First-principles data

compound  space group  case  theory  energy above rivals once emptied of Na [meV per atom]
CuFNaO$_{4}$S  C2/c, monoclinic  element: Na  r²SCAN  61